At the r²SCAN+SOC level, SrAlSbO₅ (space group No. 15) shows a band gap E_g including spin-orbit coupling (r2SCAN) of 3.66 eV. At the r²SCAN+SOC level, (NH4)2SO4 (space group Pna21) shows a band gap E_g including spin-orbit coupling (r2SCAN) of 6.04 eV. At the r²SCAN+SOC level, K₂WSe₄ (space group No. 62) shows a band gap E_g including spin-orbit coupling (r2SCAN) of 1.36 eV. According to r²SCAN+SOC, YI₃ (space group No. 148) has a band gap E_g including spin-orbit coupling (r2SCAN) of 2.80 eV.